DFT results

At the rev-vdW-DF2 level, the bond scission of adsorbed CHC(O)O that gives CC(O)O* and H* on iridium (211) (remark: not checked against measurements) shows a reaction energy with each species adsorbed separately of -0.48 eV.

At the optB88-vdW//rev-vdW-DF2 level, dissociation of adsorbed MoOCl into MoCl* and O* on Si-terminated Mo3Si(110) (remark: this method puts whole depositions too far uphill) shows a reaction energy with each species adsorbed separately of 0.30 eV.

According to r2SCAN+rVV10//rev-vdW-DF2, the fragmentation of surface-bound Mo(OH)Cl into surface-bound MoCl and OH on the (001) face of beta-Mo2N terminated by molybdenum and nitrogen (remark: this method puts whole depositions too far uphill) has a reaction energy with each species adsorbed separately of 0.80 eV.

According to RPBE//r2SCAN+rVV10, the reaction C8H17S* → C8H17* + S* at a full inhibitor layer of 1-octanethiol (bound by OctSH → C8H17S* + ½ H2; 6.1 per nm²) on clean copper (111) surface (A = 1.48 nm² per cell) (remark: r2SCAN+rVV10 missed its lab check on layers' densities and losses; the products may lie far above their lowest places) has an E_rxn, adsorbed final state of 1.45 eV.